When Ba3SnN in Pm-3m is calculated with PBEsol, the density of states within about 0.4 eV of the Fermi level is 1.107 states/eV per atom.